When the (011) face of ordered Ba0.75Sr2.25BiBr3 in Pmmm is calculated with r2SCAN meta-GGA, the E_surf is 0.4 J m⁻².